Simulation summary

Compound & Space group & System & measured & Method & Remark & Result \\
\hline
the gas-phase dissociation Cu(acac)(CNMe)⁺ → Cu(CNMe) + acac⁺ (rearranged) & - & CNMe: methyl isocyanide, acac: acetylacetonato & - & ωB97M-V//ωB97X-D3(BJ) & not checked against measurements; the double hybrid and the other functionals disagree & ΔE of dissociation at 0 K 5.81 eV \\
ferroelectric o-phase (Pca21) Hf0.5Zr0.5O2 (111) layer between two grounded Ru (0001) contacts & - & 6 cation planes thick, ordered alloy, hcp Ru strained to fit the film, abrupt single-domain model, polarization counted from cubic fluorite, with 1/2 O removed and 1/2 F added for each outermost cation at its top interface, polarized away from the top interface, at the interface that the polarization points away from & - & r2SCAN+rVV10 & not checked against measurements & number of contacts from film Hf to electrode Ru, normalized by interface area 15.5 per nm²; minimum distance between Hf in the film and Ru in the electrode 2.91 Å; avg. contact length, film Hf to electrode Ru 3.44 Å; number of contacts from film Zr to electrode Ru, normalized by interface area 13.3 per nm²; minimum distance between Zr in the film and Ru in the electrode 2.92 Å; avg. contact length, film Zr to electrode Ru 3.35 Å \\
Ti-doped polar orthorhombic ZrO2 (Pca2₁) with Ti on 6.25% of cation sites & - & biaxially strained (-3%) (111) film, single Zr30Ti2O64 SQS, coherent polarization reversal, O-crossing path through Pbcm (cation planes traversed) & - & r2SCAN+rVV10 & - & saddle-point volume per cation site 31.90 Å³; computed E_gap (at the transition state) 3.6 eV \\
H/4H-SiC(0001) (1 ML, Si on-top sites) & - & band of the Si-H stretch of SiH bonded to three C (5 modes per cell) at the reacting site before the step Si-H* + MoO2Cl2 → Si-MoO2Cl* + HCl, 1.0 nm² per periodic cell & - & DFT-PBEsol & - & ⟨d⟩ of the stretching bonds 1.505 Å \\
gas-phase reaction GeMe3(vinyl) → GeMe3 + vinyl & - & - & - & PBE0-D3(BJ) & not checked against measurements & ΔH_diss(298 K) of the bond 358.1 kJ/mol; reaction entropy at 298 K and 1 bar 176 J/(mol K) \\
gas-phase dissociative ionization e⁻ + InMe2(OPh) → InMe2⁺ + OPh + 2 e⁻ & - & - & - & ωB97M-V//ωB97X-D3(BJ) & not checked against measurements & thermochemical threshold Eth(0 K) 8.70 eV \\
half-monolayer (2×1) phase of O in triply coordinated sites on Mo(110) & - & surface O atom (bonded to 3 Mo, and to Si of the adsorbate; 0.3 Å above the adsorbate-free surface's top heavy atom) beside the adsorbed product of the step SiMe3(NMe2) → SiMe3* + NMe2*, coverage = 0.89/nm2 & - & RPBE ΔSCF on r2SCAN+rVV10 geometries & its lab check passed, but had no case like this; the product may have lower forms & binding energy Eb of the oxygen 1s level with respect to the Fermi energy after calibration to one experimental line 531.36 eV \\
wurtzite CdSe & P63mc & iron at the cadmium position & CdSe (P63mc): defect level above the valence band 0.64 eV (for Fe, donor (0/+), substitutional on cation site) & DD-RSH-CAM & spin-orbit coupling matters here, and is left out; less sure for a partly filled d or f shell; this method missed its lab check & (0/1+) CTL above the VBM 0.56 eV; donor ionization energy (0/1+) 1.54 eV \\
hexagonal ZnO & P63mc & (0001) I2 intrinsic stacking fault, in-plane biaxial strain of +2% (positive = tensile), periodic array with 51 Å spacing & - & TASK on r2SCAN geometries & not checked against measurements & computed band-gap shrinkage 0.148 eV; VBM shift relative to the perfect crystal 0.085 eV; conduction band offset relative to the perfect crystal (positive upward) -0.063 eV \\
In-Zn-O in the amorphous phase (In:Zn at. ratio 1:1) & - & O atom (bonded to 3 In and 1 Zn; 1.74 Å from the defect) at interstitial H (charge -1; as a hydroxyl; nearest metals In at 2.6 Å, In at 2.6 Å, Zn at 2.7 Å, In at 2.7 Å and In at 2.9 Å) & - & HSE06 on r2SCAN geometries & such values missed their lab check; a learned potential made the glass; it may ionize in a larger cell; metals trap two of the electrons, and in HSE06 such forms are almost never as stable as charge +1; the sign means little, as η is near 1 & nuclear quadrupole coupling constant C_Q of ¹⁷O 2.68 MHz \\
orthorhombic PtSi & Pnma & oxygen atoms inserted at random interstitial positions, c = 6.0/100 per lattice site & - & DFT-PBEsol & the perfect host distorts too; many defects may have changed form on relaxing & typical O–O NN distance 4.25 Å; typical distance d(O–Pt) to the closest Pt atom 2.15 Å; typical distance d(O–Si) to the closest Si atom 1.68 Å; typical Pt–Pt NN distance 2.83 Å; typical distance d(Pt–Si) to the closest Si atom 2.39 Å; typical Si–Si NN distance 2.83 Å \\
gas-phase ion-pair formation e⁻ + ZnMe(OH) → Zn(OH)⁻ + CH3⁺ + e⁻ & - & - & - & r2SCAN-D4//ωB97X-D3(BJ) & not checked against measurements & thermochemical threshold Eth(0 K) 11.72 eV \\